First-principles data

We ran PET-OMat-S (machine-learned potential) on ordered Sr3In0.5Al0.5 (space group I4/mmm) (remark: without LO-TO splitting) and found that its highest optical phonon frequency at Γ is 137 cm^-1.

When AgI5Na4 (space group R-3m) is calculated with PET-OMat-S (machine-learned potential) (remark: without LO-TO splitting), the highest optical phonon frequency at Γ is 167 cm^-1.

When IrSiTe (space group P21/c) is calculated with DFT (PBEsol) (remark: without LO-TO splitting), the highest optical phonon frequency at Γ is 484 cm^-1.

We ran DFT (PBEsol) on Rh5Ti (space group Cmmm) (remark: without LO-TO splitting) and found that its highest optical phonon frequency at Γ is 261 cm^-1.

When AuCsSe2Te (space group C2/c) is calculated with PET-OMat-S (machine-learned potential) (remark: without LO-TO splitting), the highest optical phonon frequency at Γ is 220 cm^-1.

We ran MACE-MPA-0 (machine-learned potential) on CoMnRuSi (space group F-43m) (remark: without LO-TO splitting) and found that its highest optical phonon frequency at Γ is 302 cm^-1.

We ran MACE-MPA-0 (machine-learned potential) on O2SrZn (space group Pna21) (remark: without LO-TO splitting) and found that its highest optical phonon frequency at Γ is 499 cm^-1.

When Pd2NiF8 (space group C2/m) is calculated with MACE-MPA-0 (machine-learned potential) (remark: not the ground state; without LO-TO splitting), the highest optical phonon frequency at Γ is 544 cm^-1.

When Bi2Ti (space group I4/mcm) is calculated with DFT (PBEsol) (remark: without LO-TO splitting), the highest optical phonon frequency at Γ is 231 cm^-1.

When Al2Ge2O8Sr (space group P-3) is calculated with SevenNet-l3i5 (machine-learned potential) (remark: without LO-TO splitting), the highest optical phonon frequency at Γ is 1027 cm^-1.

When Ti4Mo (space group P21/m) is calculated with MACE-MPA-0 (machine-learned potential) (remark: without LO-TO splitting), the highest optical phonon frequency at Γ is 238 cm^-1.

We ran SevenNet-0+D3(BJ) (machine-learned potential) on Bi2CaS4 (space group R-3m) (remark: without LO-TO splitting) and found that its highest optical phonon frequency at Γ is 267 cm^-1.